Calculated properties

Cd2TeSe (P-4m2) / GGA-PBEsol / hole conductivity effective mass (directional harmonic mean) 0.120 m_0
La2ScGaO6 (P-6m2) / GGA-PBE / hole conductivity effective mass (directional harmonic mean) 2.522 m_0
InGaO3 (R-3), external pressure of 8 GPa / GGA-PBEsol / hole conductivity effective mass (directional harmonic mean) 2.507 m_0
Cd6S3Se2Te (Cm) / PBEsol+D3(BJ) / hole conductivity effective mass (directional harmonic mean) 0.202 m_0
yttrium niobate (P2_1), -3% biaxial strain parallel to (001) / r²SCAN / hole conductivity effective mass (directional harmonic mean) 1.740 m_0 / strain energy per atom 23.78 meV per atom / avg. in-plane stress (+ = tension) -10.49 GPa
LiCuCl2 (R-3m) / r²SCAN / hole conductivity effective mass (directional harmonic mean) 2.037 m_0
CaSSe4 (Pmn21) / rev-vdW-DF2 (remark: doubtful) / hole conductivity effective mass (directional harmonic mean) 0.416 m_0
NaLiTa2O6 (R3), ε_[1-100] = -3%, uniaxial / GGA-PBEsol (remark: doubtful) / hole conductivity effective mass (directional harmonic mean) 2.342 m_0
KLiTaNbO6 (R3) / GGA-PBEsol (remark: doubtful) / hole conductivity effective mass (directional harmonic mean) 4.553 m_0
Mg3Hf2O7 (Cmc2_1), +3% biaxial strain parallel to (001) / vdW-DF-C09 / hole conductivity effective mass (directional harmonic mean) 0.887 m_0
InGa3Al2N6 (Pm), ε_[010] = -1%, uniaxial / GGA-PBEsol (remark: doubtful) / hole conductivity effective mass (directional harmonic mean) 0.506 m_0
Sr2ZrTiO6 (P4/mmm), external pressure of 10 GPa / GGA-PBE (remark: doubtful) / hole conductivity effective mass (directional harmonic mean) 1.272 m_0
Mg6S4SeTe (P3m1) / PBEsol+D3(BJ) / hole conductivity effective mass (directional harmonic mean) 0.445 m_0
AlInGa4P4As2 (Cm), -2% biaxial strain parallel to (100) / GGA-PBEsol / hole conductivity effective mass (directional harmonic mean) 0.203 m_0 / strain energy per atom 9.743 meV per atom / avg. in-plane stress (+ = tension) -3.689 GPa
h-boron nitride, ε_[11-20] = -0.8%, uniaxial / DFT-LDA (remark: doubtful) / hole conductivity effective mass (directional harmonic mean) 0.867 m_0
BaCaTi2O6 (Amm2), at the lattice parameters of BaSrTi2O6 / GGA-PBE (remark: doubtful) / hole conductivity effective mass (directional harmonic mean) 1.262 m_0
Sc5Al3N8 (R-3m), external pressure of 12 GPa / r²SCAN / hole conductivity effective mass (directional harmonic mean) 0.442 m_0
T2-MgAl2C2, (11-20)-plane biaxial strain: -2.4%, cell clamped out of plane / GLLB-SC (remark: doubtful) / hole conductivity effective mass (directional harmonic mean) 0.715 m_0
La2LuAlO6 (C2/m), uniaxial [001] strain of +1.6%, laterally clamped / PBE+D3 / hole conductivity effective mass (directional harmonic mean) 1.378 m_0 / strain energy per atom 3.373 meV per atom / tension-positive uniaxial stress 5.074 GPa
MgZnO2 (Pm) / vdW-DF-cx / hole conductivity effective mass (directional harmonic mean) 0.908 m_0
ZrSi7C8 (P3m1) / DFT-LDA / hole conductivity effective mass (directional harmonic mean) 0.995 m_0
Tl5Cl9 (R-3c), external pressure of 6 GPa / r²SCAN / hole conductivity effective mass (directional harmonic mean) 1.698 m_0
ZnHfO3 (R3c) / SCAN (remark: doubtful) / hole conductivity effective mass (directional harmonic mean) 2.861 m_0
HfO2 (Pbcn) / SCAN (remark: doubtful) / hole conductivity effective mass (directional harmonic mean) 2.950 m_0